Simulation summary

r2SCAN predicts that the recoil ejection of Ti from the surface of bare TiN(100) slab (titanium at a depth of 0.16 Å from the slab's highest atom, attached through 5 Ti–N bonds, recoiling perpendicularly outward, 0 K, 0.71 nm² cell) has a mean length of its Ti-N bonds to the surface (before the kick) of 2.11 Å, a Bader charge of the kicked Ti (before the kick) of 1.77 e and a mean Bader charge of the N bonded to it (before the kick) of -1.75 e.